## PbBrF (001)/rhombohedral GeTe (11-20) stack
r²SCAN+rVV10 with HSE06 band edges results
valence offset (film less substrate): -2.80 eV

## BaAg5 (0001)/hexagonal CdS (11-20)
r²SCAN+rVV10 results
shortest distance across: 2.64 Å
interface dipole: -2.27 eV